DFT results

[transition-state theory on r²SCAN+rVV10] bare TiN(100), reaction MoCl5 → MoCl4* + Cl* at a full inhibitor layer of butanoic acid (bound by nPrCOOH → C4H7O2* + ½ H2; 5.6 per nm²), less one molecule per cell,, 1.78 nm² cell, gas at 10 Pa (remark: not checked against measurements; the adsorbed precursor is ionized, so this holds only at about one per cell; with estimated vibrations): log10 of the prefactor of the reaction from the adsorbed state in s⁻¹ (400 °C) = 10.8
[transition-state theory on r²SCAN+rVV10] bare Ru(0001), reaction Ru(acac)3 → Ru(acac)2* + acac* (Ru(acac)3 = tris(acetylacetonato)ruthenium) at a full inhibitor layer of butanethiol (bound by BuSH → C4H9S* + ½ H2; 5.7 per nm²), less one molecule per cell,, 1.57 nm² cell, gas at 10 Pa (remark: not checked against measurements; a structure isn't fully relaxed; a surface atom is drawn up, over an unknown barrier; from a constrained structure, not a true saddle; with estimated vibrations): log10 of the prefactor of the reaction from the adsorbed state in s⁻¹ (250 °C) = 8.6, log10 of the rate constant of the reaction from the adsorbed state in s⁻¹ (250 °C) = -51.2
[transition-state theory on r²SCAN+rVV10] bare copper(111), reaction Co(CO)3(NO) → O* + C3CoNO3*, 0.88 nm² cell, gas at 10 Pa (remark: this method missed its lab check on sticking probabilities): log10 of the prefactor of the reaction from the adsorbed state in s⁻¹ (250 °C) = 12.9, log10 of the rate constant of the reaction from the adsorbed state in s⁻¹ (250 °C) = 6.6, log10 of the reverse rate constant in s⁻¹ (250 °C) = -2.4, log10 of the forward rate per site in s⁻¹, ignoring the reverse reaction (250 °C) = 2.9
[transition-state theory on r²SCAN+rVV10] a-MoO₃ surface (4.1 OH nm⁻²) representing the native oxide of molybdenum, reaction Hf(NMe2)4 → Hf(NMe2)3* + NMe2* (Hf(NMe2)4 = tetrakis(dimethylamido)hafnium) at a full inhibitor layer of acetic acid (bound by AcOH + OH* → C2H3O2* + H2O; 4.1 per nm²), less one molecule per cell,, 1.46 nm² cell, gas at 10 Pa (remark: not checked against measurements; from a constrained structure, not a true saddle; its electronic state is in doubt; one patch of a glass that a learned potential made; the reference layer relaxed to a lower form; with estimated vibrations): log10 of the prefactor of the reaction from the adsorbed state in s⁻¹ (250 °C) = 11.2
[transition-state theory on r²SCAN+rVV10] wurtzite CoO(0001) with 5.7 bridging OH per nm² (a model of native cobalt oxide), reaction MoO2Cl2 → MoO2Cl* + Cl* at a full inhibitor layer of aniline (bound by aniline + OH* → C6H6N* + H2O; 3.6 per nm²), 1.40 nm² cell, gas at 10 Pa (remark: not checked against measurements; a higher saddle may lie on the way; from a constrained structure, not a true saddle; with estimated vibrations): log10 of the prefactor of the reaction from the adsorbed state in s⁻¹ (400 °C) = 13.4, log10 of the rate constant of the reaction from the adsorbed state in s⁻¹ (400 °C) = 12.0
[transition-state theory on r²SCAN+rVV10] clean NiSi(010) (Pnma setting, b the shortest axis), reaction Hf(NMe2)4 → Hf(NMe2)3* + NMe2* (Hf(NMe2)4 = tetrakis(dimethylamido)hafnium) at a full inhibitor layer of aniline (bound by aniline → C6H6N* + H*; 2.7 per nm²), less one molecule per cell,, 1.13 nm² cell, gas at 10 Pa (remark: not checked against measurements; an unconfirmed saddle; the slab has a lower form; with estimated vibrations): log10 of the prefactor of the reaction from the adsorbed state in s⁻¹ (250 °C) = 8.2, log10 of the rate constant of the reaction from the adsorbed state in s⁻¹ (250 °C) = 0.5
[transition-state theory on r²SCAN+rVV10] amorphous Al₂O₃ surface with an OH density of 7.2 nm⁻², reaction O-[C10H23Si]* + MoO2Cl2 → O-MoOCl2(O[C10H23Si])* at a full inhibitor layer of (dimethylamino)dimethyl(octyl)silane (bound by SiMe2(nOct)(NMe2) + H* → SiC10H23* + C2H7N; 2.7 per nm²), 1.11 nm² cell, gas at 10 Pa (remark: not checked against measurements; an unconfirmed saddle; one patch of a glass that a learned potential made; the slab has a lower form; with estimated vibrations): log10 of the prefactor of the reaction from the adsorbed state in s⁻¹ (400 °C) = 10.8, log10 of the rate constant of the reaction from the adsorbed state in s⁻¹ (400 °C) = 1.2
[transition-state theory on r²SCAN+rVV10] amorphous Ta2O5 with 4.7 OH per nm², reaction MoCl5 → MoCl4* + Cl* at a full inhibitor layer of ethanol (bound by EtOH + OH* → C2H5O* + H2O; 4.7 per nm²), 1.27 nm² cell, gas at 10 Pa (remark: not checked against measurements; an unconfirmed saddle; one patch of a glass that a learned potential made; the slab has a lower form; with estimated vibrations): log10 of the prefactor of the reaction from the adsorbed state in s⁻¹ (400 °C) = 12.4
[transition-state theory on r²SCAN+rVV10] Si0.5Ge0.5(100)-(2×1), with one Cl on each dimer atom, reaction SiH3Cl → SiH3* + Cl* (opening one of the surface's Si-Ge bonds), 1.22 nm² cell, gas at 10 Pa (remark: this method missed its lab check on sticking probabilities; a lower path may exist; one random arrangement of the alloy; with estimated vibrations): log10 of the prefactor of the reaction from the adsorbed state in s⁻¹ (250 °C) = 11.0, log10 of the rate constant of the reaction from the adsorbed state in s⁻¹ (250 °C) = -12.2
[transition-state theory on r²SCAN+rVV10] hydroxylated h-La₂O₃(0001) with 10.0 OH nm⁻², reaction HfCl4 → HfCl3* + Cl* at a full inhibitor layer of butanethiol (bound by BuSH + OH* → C4H9S* + H2O; 5.8 per nm²), 1.20 nm² cell, gas at 10 Pa (remark: not checked against measurements; an unconfirmed saddle; the inhibitors move aside, over an unknown barrier; the slab has a lower form; the surface has many forms, and lower ones may exist; with estimated vibrations): log10 of the prefactor of the reaction from the adsorbed state in s⁻¹ (250 °C) = 10.4, log10 of the rate constant of the reaction from the adsorbed state in s⁻¹ (250 °C) = -8.9
[transition-state theory on r²SCAN+rVV10] clean distorted cubic-phase TaN(100), reaction Hf(NMe2)4 → Hf(NMe2)3* + NMe2* (Hf(NMe2)4 = tetrakis(dimethylamido)hafnium), 1.54 nm² cell, gas at 10 Pa (remark: this method missed its lab check on sticking probabilities; a structure isn't fully relaxed; includes a rearrangement of the surface; the ideal slab's distortion is peculiar to this cell; with estimated vibrations): log10 of the prefactor of the reaction from the adsorbed state in s⁻¹ (250 °C) = 13.1, log10 of the rate constant of the reaction from the adsorbed state in s⁻¹ (250 °C) = 3.4
[transition-state theory on r²SCAN+rVV10] methylated a-SiO₂ (SiOCH model) with 2.8 Si-CH₃ and 1.4 OH per nm², reaction O-[C3H9Si]* + Cu(hfac)2 → O-Cu(hfac)* + [C3H9Si]hfac (Cu(hfac)2 = bis(hexafluoroacetylacetonato)copper) at a full inhibitor layer of (dimethylamino)trimethylsilane (bound by SiMe3(NMe2) + H* → SiC3H9* + C2H7N; 0.7 per nm²), 1.45 nm² cell, gas at 10 Pa (remark: not checked against measurements; an unconfirmed saddle; crowded by its periodic images; one patch of a glass that a learned potential made; the slab may have a lower form; with estimated vibrations): log10 of the prefactor of the reaction from the adsorbed state in s⁻¹ (250 °C) = 12.3, log10 of the rate constant of the reaction from the adsorbed state in s⁻¹ (250 °C) = -6.7
[transition-state theory on r²SCAN+rVV10] bare tungsten(110), reaction Ta(NMe2)5 → Ta(NMe2)4* + NMe2* (Ta(NMe2)5 = pentakis(dimethylamido)tantalum) at a full inhibitor layer of aniline (bound by aniline → C6H6N* + ½ H2; 2.7 per nm²), less one molecule per cell,, 1.48 nm² cell, gas at 10 Pa (remark: not checked against measurements; with estimated vibrations): log10 of the prefactor of the reaction from the adsorbed state in s⁻¹ (250 °C) = 9.6, log10 of the rate constant of the reaction from the adsorbed state in s⁻¹ (250 °C) = -7.8
[transition-state theory on r²SCAN+rVV10] clean germanium (100) surface with p(2×2) ordering of buckled dimers, reaction Si3H8 → Si2H5* + SiH3*, 1.28 nm² cell, gas at 10 Pa (remark: this method missed its lab check on sticking probabilities; a lower path may exist; with estimated vibrations): log10 of the prefactor of the reaction from the adsorbed state in s⁻¹ (250 °C) = 13.2, log10 of the rate constant of the reaction from the adsorbed state in s⁻¹ (250 °C) = 5.1
[transition-state theory on r²SCAN+rVV10] amorphous InGaZnO₄ surface with an OH density of 6.9 nm⁻², reaction O-H* + HfCp(NMe2)3 → O-Hf(C5H5)(NMe2)2* + HNMe2 (HfCp(NMe2)3 = (cyclopentadienyl)tris(dimethylamido)hafnium), 1.16 nm² cell, gas at 10 Pa (remark: this method missed its lab check on sticking probabilities; a lower path may exist; one patch of a glass that a learned potential made; the slab has a lower form; with estimated vibrations): log10 of the prefactor of the reaction from the adsorbed state in s⁻¹ (250 °C) = 13.0, log10 of the rate constant of the reaction from the adsorbed state in s⁻¹ (250 °C) = 2.9
[transition-state theory on r²SCAN+rVV10] amorphous HfO₂ surface with an OH density of 6.7 nm⁻², reaction [C4H9S]* + GaMe3 → Me* + [C4H9S]GaMe2 (GaMe3 = trimethylgallium) at a full inhibitor layer of butanethiol (bound by BuSH + OH* → C4H9S* + H2O; 3.3 per nm²), 1.19 nm² cell, gas at 10 Pa (remark: not checked against measurements; from a constrained structure, not a true saddle; one patch of a glass that a learned potential made; the products lie above the transition state; with estimated vibrations): log10 of the prefactor of the reaction from the adsorbed state in s⁻¹ (250 °C) = 13.1, log10 of the rate constant of the reaction from the adsorbed state in s⁻¹ (250 °C) = 1.3
[transition-state theory on r²SCAN+rVV10] hydroxylated monoclinic ZrO₂ (-111) surface with a bridging OH density of 4.5 nm⁻², reaction O-H* + MoO2Cl2 → O-MoO2Cl* + HCl at a full inhibitor layer of (dimethylamino)trimethylsilane (bound by SiMe3(NMe2) + H* → SiC3H9* + C2H7N; 3.0 per nm²), 1.33 nm² cell, gas at 10 Pa (remark: not checked against measurements; from a constrained structure, not a true saddle; the top may be a constrained point on the way into the layer; with estimated vibrations): log10 of the prefactor of the reaction from the adsorbed state in s⁻¹ (400 °C) = 10.9, log10 of the rate constant of the reaction from the adsorbed state in s⁻¹ (400 °C) = 2.6
[transition-state theory on r²SCAN+rVV10] bare cobalt(0001), reaction Ru(tmm)(CO)3 → Ru(tmm)(CO)2* + CO* (Ru(tmm)(CO)3 = tricarbonyl(trimethylenemethane)ruthenium) at a full inhibitor layer of butylphosphonic acid (bound by BuPO3H2 → PC4H10O3* + ½ H2; 5.4 per nm²), less one molecule per cell,, 1.47 nm² cell, gas at 10 Pa (remark: not checked against measurements; from a constrained structure, not a true saddle; the inhibitors move aside, over an unknown barrier; the top may be a constrained point on the way into the layer; with estimated vibrations): log10 of the prefactor of the reaction from the adsorbed state in s⁻¹ (250 °C) = 12.6, log10 of the rate constant of the reaction from the adsorbed state in s⁻¹ (250 °C) = -26.2
[transition-state theory on r²SCAN+rVV10] bare rhodium(111), reaction [C4H9S]* + MoCl5 → Cl* + [C4H9S]MoCl4 at a full inhibitor layer of butanethiol (bound by BuSH → C4H9S* + ½ H2; 7.0 per nm²), less one molecule per cell,, 0.99 nm² cell, gas at 10 Pa (remark: not checked against measurements; a higher saddle may lie on the way; a lower path may exist; each molecule is taken to wait as the bound ion; from a constrained structure, not a true saddle; r2SCAN+rVV10's magnetism here may be an artefact; the adsorbed precursor is ionized, so this holds only at about one per cell; the reference layer relaxed to a lower form; the true top may be higher; with estimated vibrations): log10 of the prefactor of the reaction from the adsorbed state in s⁻¹ (400 °C) = 11.6, log10 of the rate constant of the reaction from the adsorbed state in s⁻¹ (400 °C) = -14.1
[transition-state theory on r²SCAN+rVV10] amorphous Si₃N₄ with 4.3×10¹⁴ cm⁻² NH₂ and 4.3×10¹⁴ cm⁻² NH, reaction Mo(CO)6 → Mo(CO)5* + CO at a full inhibitor layer of octylphosphonic acid (bound by OctPO3H2 + NH2* → PC8H18O3* + NH3; 4.3 per nm²), 1.16 nm² cell, gas at 10 Pa (remark: not checked against measurements; from a constrained structure, not a true saddle; its edge-sharing tetrahedra may be unusually reactive; one patch of a glass that a learned potential made; other bonds change too; the slab has a lower form; with estimated vibrations): log10 of the prefactor of the reaction from the adsorbed state in s⁻¹ (250 °C) = 12.2, log10 of the rate constant of the reaction from the adsorbed state in s⁻¹ (250 °C) = -69.9
[transition-state theory on r²SCAN+rVV10] bare CoSi₂(111) with the surface stacking sequence Si/Co/Si, reaction Hf(NMe2)4 → Hf(NMe2)3* + NMe2* (Hf(NMe2)4 = tetrakis(dimethylamido)hafnium) at a full inhibitor layer of aniline (bound by aniline → C6H6N* + H*; 3.6 per nm²), less one molecule per cell,, 1.10 nm² cell, gas at 10 Pa (remark: not checked against measurements; from a constrained structure, not a true saddle; with estimated vibrations): log10 of the prefactor of the reaction from the adsorbed state in s⁻¹ (250 °C) = 7.4, log10 of the rate constant of the reaction from the adsorbed state in s⁻¹ (250 °C) = -16.5
[transition-state theory on r²SCAN+rVV10] bare platinum(111), reaction Ru(tmm)(CO)3 → Ru(tmm)(CO)2* + CO* (Ru(tmm)(CO)3 = tricarbonyl(trimethylenemethane)ruthenium) at a full inhibitor layer of butylphosphonic acid (bound by BuPO3H2 → PC4H10O3* + ½ H2; 4.8 per nm²), 1.67 nm² cell, gas at 10 Pa (remark: not checked against measurements; from a constrained structure, not a true saddle; the inhibitors move aside, over an unknown barrier; with estimated vibrations): log10 of the prefactor of the reaction from the adsorbed state in s⁻¹ (250 °C) = 11.8, log10 of the rate constant of the reaction from the adsorbed state in s⁻¹ (250 °C) = -14.3
[transition-state theory on r²SCAN+rVV10] Mo(110)-(2×1)-O (0.5 ML, threefold hollow sites), reaction HfCl4 → HfCl3* + Cl* at a full inhibitor layer of butanethiol (bound by BuSH → C4H9S* + ½ H2; 5.0 per nm²), less one molecule per cell,, 1.82 nm² cell, gas at 10 Pa (remark: not checked against measurements; from a constrained structure, not a true saddle; the inhibitors move aside, over an unknown barrier; the reference layer relaxed to a lower form; the top may be a constrained point on the way into the layer; with estimated vibrations): log10 of the prefactor of the reaction from the adsorbed state in s⁻¹ (250 °C) = 12.2, log10 of the rate constant of the reaction from the adsorbed state in s⁻¹ (250 °C) = 12.5
[transition-state theory on r²SCAN+rVV10] hydroxylated wurtzite ZnO(0001), with 5.6 bridging OH per nm², reaction [C6H6N]* + HfCl4 → Cl* + [C6H6N]HfCl3 at a full inhibitor layer of aniline (bound by aniline + OH* → C6H6N* + H2O; 4.9 per nm²), less one molecule per cell,, 1.44 nm² cell, gas at 10 Pa (remark: not checked against measurements; from a constrained structure, not a true saddle; the constraint may raise the top; the polar slab has an unscreened field; with estimated vibrations): log10 of the prefactor of the reaction from the adsorbed state in s⁻¹ (250 °C) = 11.6, log10 of the rate constant of the reaction from the adsorbed state in s⁻¹ (250 °C) = 2.0
[transition-state theory on r²SCAN+rVV10] amorphous WO₃ with 4.1 OH/nm² (model of the native oxide on W), reaction O-H* + Ru(EtCp)(dmpd) → O-Ru(dmpd)* + EtCpH (Ru(EtCp)(dmpd) = (2,4-dimethylpentadienyl)(ethylcyclopentadienyl)ruthenium), 1.46 nm² cell, gas at 10 Pa (remark: this method missed its lab check on sticking probabilities; one patch of a glass that a learned potential made): log10 of the prefactor of the reaction from the adsorbed state in s⁻¹ (250 °C) = 12.9, log10 of the rate constant of the reaction from the adsorbed state in s⁻¹ (250 °C) = 5.5